At the r2SCAN ΔSCF on r2SCAN+rVV10 geometries level, an N atom (bonded to 2 C and Hf, and to Al of the surface; one of 3 alike) of intact adsorbed Hf(NMe2)4 on bare AlN(10-10) (coverage 0.59 per nm²) (remark: not checked against measurements; partly dissociated, with a bond stretched by over 18%) shows a shift of the nitrogen 1s binding energy from that of nitrogen bonded to 2 C and one Hf in tetrakis(dimethylamino)hafnium vapour of 0.60 eV, an initial-state contribution to the N 1s core-level shift relative to N bonded to 2 C and Hf in gas-phase Hf(NMe2)4 of 1.60 eV and a final-state contribution to the N 1s binding energy shift relative to N bonded to 2 C and Hf in gas-phase Hf(NMe2)4 of -1.00 eV.